DFT results

We ran PBEsol on Fe3CuNi2Ge2 (Fmmm) and found that its average DOS within approximately ±0.2 eV of the Fermi level is 0.673 states/eV per atom, its DOS spin polarization near E_F is -43.99 %, its isotropic shear modulus μ (Hill approximation) is 74.87 GPa, its Young's modulus E in the Hill approximation is 199.3 GPa, its maximum local spin moment is 2.094 μ_B and its Hill-averaged Poisson ratio is 0.331. We ran r2SCAN+rVV10 on α-PbO (P4/nmm) (+1.5% biaxial strain in the (110) plane) and found that its calculated band gap is 1.61 eV. Experiment gives unstrained PbO (α-PbO litharge, tetragonal, P4/nmm) a band gap of 1.92 eV. When Mg4SSe2Te (Pmm2) is calculated with LDA (remark: without LO-TO splitting), the highest optical phonon frequency at Γ is 345 cm^-1. When HfSnS4 (P3m1) (uniaxial [1-100] strain of +4.5%, laterally clamped) is calculated with HSE06+D3, the lowest Γ-point phonon frequency excluding acoustic modes (imaginary reported as negative) is 16.94 cm^-1. We ran MS2 on Ag2LaZn3 (P6/mmm) (remark: doubtful: it includes the strain energy of another functional's geometry) and found that its heat of formation is -0.29 eV per atom. When HgP2 (P-3m1) is calculated with LDA (remark: doubtful: it relaxed to a cell whose proportions differ from the given one's by over 8%), the volume per atom is 20.2 A^3/atom. We ran r2SCAN on LaAgAl6 (P4/mmm) (on the lattice of SrAgAl6) and found that its electrical resistivity at 300 K is 33.2 uOhm cm. When RhNiCu2 (Pmm2) is calculated with PBEsol, the volume per atom is 11.8 A^3/atom.